Computed values

Mg3MoO6 [C2/m, monoclinic] | HSE | crystallographic density D_x 4.168 g/cm³ | mean nearest-neighbour (NN) spacing 1.927 Å | unit-cell edge length a 9.204 Å | cell length b 5.404 Å | cell length c 5.025 Å | conventional unit-cell parameter β 122.4 degrees